{"compound": "AlCaCu", "space_group": "I4/mmm", "system": "neutral Al self-interstitial (Al_{i}), 30-atom cell", "method": "DFT-r2SCAN", "density of states within about 0.4 eV of the Fermi level [states/eV per atom]": 0.334}
{"compound": "Pd5SiSn", "space_group": "P4/mmm", "method": "DFT-PBEsol", "density of states within about 0.4 eV of the Fermi level [states/eV per atom]": 0.203}
{"compound": "NbV2", "space_group": "P63/mmc", "method": "MVS", "density of states within about 0.4 eV of the Fermi level [states/eV per atom]": 1.023}
{"compound": "AlB2-type CrB2", "space_group": "P6/mmm", "system": "Sb substituting for Cr, 1 in 8", "method": "DFT (LDA)", "density of states within about 0.4 eV of the Fermi level [states/eV per atom]": 0.684, "spin polarisation near the Fermi level [%]": 26.72, "net spin moment of the cell [μB]": 5.425, "largest spin moment on one atom [μB]": 1.089}
{"compound": "AuPd3Te8", "space_group": "C2/m", "system": "neutral Te-site vacancy (V_{Te}) (site 3 of 3), 36-atom cell", "method": "DFT-HSE06", "density of states within about 0.4 eV of the Fermi level [states/eV per atom]": 0.404}
{"compound": "Cu2LaMg6", "space_group": "P4/mmm", "method": "PBEsol+SOC", "remark": "doubtful: the k-mesh, or the interpolation on it, may be too coarse", "density of states within about 0.4 eV of the Fermi level [states/eV per atom]": 0.569}
{"compound": "Ba4GeP", "space_group": "Fddd", "system": "Ga substituting for Ge (Ga_{Ge}), 1 in 4", "method": "DFT-HSE06", "density of states within about 0.4 eV of the Fermi level [states/eV per atom]": 0.485}
{"compound": "Ti5Cu", "space_group": "Cmmm", "method": "DFT-r2SCAN", "density of states within about 0.4 eV of the Fermi level [states/eV per atom]": 1.366}
{"compound": "Al2Cr2V3", "space_group": "R-3m", "method": "rVV10", "density of states within about 0.4 eV of the Fermi level [states/eV per atom]": 1.004, "spin polarisation near the Fermi level [%]": 5.76, "largest spin moment on one atom [μB]": 1.034}
{"compound": "AgAuIn3PdY3", "space_group": "P3", "method": "HISS", "density of states within about 0.4 eV of the Fermi level [states/eV per atom]": 0.352}
{"compound": "HfNScZr2", "space_group": "P2/m", "system": "W substituting for Zr (W_{Zr}), 1 in 12", "method": "DFT-r2SCAN", "density of states within about 0.4 eV of the Fermi level [states/eV per atom]": 0.852}
{"compound": "Sb10Se3", "space_group": "R-3m", "system": "neutral Sb vacancy (site 3 of 5), 52-atom cell", "method": "r²SCAN+D3(BJ)", "density of states within about 0.4 eV of the Fermi level [states/eV per atom]": 0.214}